Simulation summary

Q: What does ωB97M-V//ωB97X-D3(BJ) give for the gas-phase dissociative ionization e⁻ + InH3(NCMe) → InH2(NCMe) + H⁺ + 2 e⁻ (NCMe: acetonitrile) (remark: not checked against measurements)?
A: The thermochemical threshold at 0 K is 16.62 eV.

Q: What does scalar-relativistic CCSD(T) give for an isolated neutral Zr–Rh atom pair (lowest electronic state found, relative to the separated-atom limit) (remark: not checked against measurements)?
A: The interatomic potential energy U(r) at r = 1 Å is 181.9 eV, the interatomic potential energy U(r) at r = 1.1 Å is 108.0 eV, the interatomic potential energy U(r) at r = 1.2 Å is 63.63 eV, the interatomic potential energy U(r) at r = 1.3 Å is 36.32 eV, the interatomic potential energy U(r) at r = 1.4 Å is 19.32 eV and the interatomic potential energy U(r) at r = 1.5 Å is 8.828 eV.

Task: estimate the r2SCAN-D4//ωB97X-D3(BJ) result for the gas-phase dissociation YH(vinyl)2 → Y(vinyl)2 + H (remark: not checked against measurements).
Answer: bond cleavage energy at 0 K 3.01 eV

Q: What does r2SCAN on r2SCAN+rVV10 geometries give for a Cl atom (in Cl3Hf; bonded to Hf; one of 3 alike) of reacted HfCl4 (split into Cl3Hf (on O) and Cl (on Si)) on dehydrated amorphous SiO2 surface exposing strained silicon atoms and bearing 1.4 free OH groups per square nanometer (areal coverage of 0.69 per square nanometer) (remark: one small patch, and a learned potential made the glass; the surface is metastable, as it has a lower form; other products may be lower)?
A: The Bader effective charge of chlorine in the ground state is -0.59 e, the Bader atomic charge q(Cl) in the core-hole final state, hole charge counted is 0.12 e, the Bader electrons gained by the adsorbate upon core-hole creation (overestimates the charge transfer) is 0.13 and the spread of initial-state Cl 2p3/2 binding-energy shifts over like sites (maximum minus minimum) is 0.06 eV.